r²SCAN+D4 gives HfONH [Pnma] a mass density of 9.34 g/cm3.
DFT-PBE gives CsBF4 [I41/amd, tetragonal] a mass density of 3.29 g/cm3, an energy relative to competing phases of 6 meV atom⁻¹ and an energy of cohesion of 4.97 eV per atom. Experiment gives CsBF4 (barite type, Pnma) a density of 3.305 g/cm³.